DFT results

With DFT-r2SCAN, we obtain for ZrGe2O6 [#8] a theoretical minimum vertical band gap of 4.410 eV. Calculations on Cs2Ac2SeS3 [#6] (-0.8% uniaxial strain along [100]) with DFT-r2SCAN yield a theoretical minimum vertical band gap of 2.921 eV. Calculations on In3AlP2As2 [#5] with DFT-HSE06 yield a theoretical minimum vertical band gap of 1.459 eV. With DFT-HSE06, we obtain for GaAl2PAs2 [I-4m2] (-1% uniaxial strain along [001]) a theoretical minimum vertical band gap of 2.181 eV.